Crystal & System & Theory & Remark & Mean optical permittivity \\
\hline
polar orthorhombic (Pca21) HfO2 with Al on 6.25% of the cation sites and H on 3.12% of the anion sites & stress-free, one quasi-random Hf30Al2O62H2 cell & r²SCAN & not checked against measurements & 4.66 \\